Computed values

Calculations on orthorhombic RuYSi [Pnma, no. 62] (r2SCAN structure, axes b < a < c) with r²SCAN + SOC + Boltzmann transport with a constant relaxation time (remark: the same calculation in r2SCAN missed its lab check on Hall coefficients for a constant mean free path; so anisotropic that a polycrystal's value can lie far from the mean) yield an ordinary weak-field Hall coefficient at 295 K (negative if electron-like) (field along a) of 1.01 ×10⁻¹⁰ m³/C, an ordinary weak-field Hall coefficient at 295 K (negative if electron-like) (field along b) of 9.11 ×10⁻¹⁰ m³/C, an ordinary weak-field Hall coefficient at 295 K (negative if electron-like) (field along c) of 4.04 ×10⁻¹⁰ m³/C and an ordinary weak-field Hall coefficient at 295 K (negative if electron-like) (averaged over directions) of 4.72 ×10⁻¹⁰ m³/C.

Calculations on cubic ZrSb [P2₁3, no. 198] (r2SCAN structure) with PBEsol + Boltzmann transport with a constant relaxation time (remark: the same calculation in r2SCAN missed its lab check on Hall coefficients for a constant mean free path; the mean Hall coefficient's sign depends on the scattering that is assumed) yield an ordinary weak-field Hall coefficient at 295 K (negative if electron-like) of -0.568 ×10⁻¹⁰ m³/C.

Calculations on rock-salt LuS (r2SCAN structure) with r²SCAN + SOC + Boltzmann transport with a constant mean free path (remark: the same calculation in r2SCAN missed its lab check) yield an ordinary weak-field Hall coefficient at 295 K (negative if electron-like) of -1.84 ×10⁻¹⁰ m³/C.

Calculations on orthorhombic Al₃Hf₂ [Fdd2, no. 43] (r2SCAN structure, axes c < a < b) with PBEsol + Boltzmann transport with a constant relaxation time (remark: the same calculation in r2SCAN missed its lab check on Hall coefficients for a constant mean free path) yield an ordinary weak-field Hall coefficient at 295 K (negative if electron-like) (field along a) of 3.55 ×10⁻¹⁰ m³/C, an ordinary weak-field Hall coefficient at 295 K (negative if electron-like) (field along b) of 2.91 ×10⁻¹⁰ m³/C, an ordinary weak-field Hall coefficient at 295 K (negative if electron-like) (field along c) of 4.79 ×10⁻¹⁰ m³/C and an ordinary weak-field Hall coefficient at 295 K (negative if electron-like) (averaged over directions) of 3.75 ×10⁻¹⁰ m³/C.

Calculations on AlTi₂C MAX phase (r2SCAN structure) with r²SCAN + Boltzmann transport with a constant relaxation time (remark: this method missed its lab check on Hall coefficients for a constant mean free path; so anisotropic that a polycrystal's value can lie far from the mean) yield an ordinary weak-field Hall coefficient at 295 K (negative if electron-like) (field along a) of -6.62 ×10⁻¹⁰ m³/C, an ordinary weak-field Hall coefficient at 295 K (negative if electron-like) (field along c) of 1.10 ×10⁻¹⁰ m³/C and an ordinary weak-field Hall coefficient at 295 K (negative if electron-like) (averaged over directions) of -4.04 ×10⁻¹⁰ m³/C.

Calculations on monoclinic Pt₂Ca₂Ge [C2/c, no. 15] (r2SCAN structure, axes b < c < a) with r²SCAN + SOC + Boltzmann transport with a constant mean free path (remark: the same calculation in r2SCAN missed its lab check; the mean Hall coefficient's sign depends on the scattering that is assumed; so anisotropic that a polycrystal's value can lie far from the mean) yield an ordinary weak-field Hall coefficient at 295 K (negative if electron-like) (averaged over directions) of -1.21 ×10⁻¹⁰ m³/C.

With HSE06 + Boltzmann transport with a constant mean free path, we obtain for orthorhombic V₃B₄ [Immm, no. 71] (r2SCAN structure, axes a < b < c) (remark: the same calculation in r2SCAN missed its lab check) an ordinary weak-field Hall coefficient at 295 K (negative if electron-like) (field along a) of -2.07 ×10⁻¹⁰ m³/C, an ordinary weak-field Hall coefficient at 295 K (negative if electron-like) (field along b) of -0.432 ×10⁻¹⁰ m³/C, an ordinary weak-field Hall coefficient at 295 K (negative if electron-like) (field along c) of -1.93 ×10⁻¹⁰ m³/C and an ordinary weak-field Hall coefficient at 295 K (negative if electron-like) (averaged over directions) of -1.48 ×10⁻¹⁰ m³/C.

With r²SCAN + SOC + Boltzmann transport with a constant mean free path, we obtain for Sr4In2N [I41/amd] (r2SCAN structure) (remark: the same calculation in r2SCAN missed its lab check; so anisotropic that a polycrystal's value can lie far from the mean) an ordinary weak-field Hall coefficient at 295 K (negative if electron-like) (field along a) of 15.7 ×10⁻¹⁰ m³/C, an ordinary weak-field Hall coefficient at 295 K (negative if electron-like) (field along c) of 9.33 ×10⁻¹⁰ m³/C and an ordinary weak-field Hall coefficient at 295 K (negative if electron-like) (averaged over directions) of 13.6 ×10⁻¹⁰ m³/C.

Calculations on cubic PtBaAs (r2SCAN structure) with HSE06 + Boltzmann transport with a constant relaxation time (remark: the same calculation in r2SCAN missed its lab check on Hall coefficients for a constant mean free path; without dispersion, so weakly bound layers or chains may lie too far apart; the mean Hall coefficient's sign depends on the scattering that is assumed) yield an ordinary weak-field Hall coefficient at 295 K (negative if electron-like) of -2.53 ×10⁻¹⁰ m³/C.

Calculations on tetragonal In₃Ir [P4₂/mnm, no. 136] (r2SCAN structure) with r²SCAN + SOC + Boltzmann transport with a constant mean free path (remark: the same calculation in r2SCAN missed its lab check; the mean Hall coefficient's sign depends on the scattering that is assumed) yield an ordinary weak-field Hall coefficient at 295 K (negative if electron-like) (field along a) of 11.5 ×10⁻¹⁰ m³/C, an ordinary weak-field Hall coefficient at 295 K (negative if electron-like) (field along c) of -20.9 ×10⁻¹⁰ m³/C and an ordinary weak-field Hall coefficient at 295 K (negative if electron-like) (averaged over directions) of 0.705 ×10⁻¹⁰ m³/C.

With PBEsol + Boltzmann transport with a constant relaxation time, we obtain for spinel Zr₂CuS₄ (r2SCAN structure) (remark: the same calculation in r2SCAN missed its lab check on Hall coefficients for a constant mean free path) an ordinary weak-field Hall coefficient at 295 K (negative if electron-like) of -6.31 ×10⁻¹⁰ m³/C.

With LAK + Boltzmann transport with a constant mean free path, we obtain for monoclinic NiHf₂P [P2₁/m, no. 11] (r2SCAN structure, axes b < a < c) (remark: the same calculation in r2SCAN missed its lab check; a component's sign depends on the scattering that is assumed; so anisotropic that a polycrystal's value can lie far from the mean) an ordinary weak-field Hall coefficient at 295 K (negative if electron-like) (averaged over directions) of 4.26 ×10⁻¹⁰ m³/C.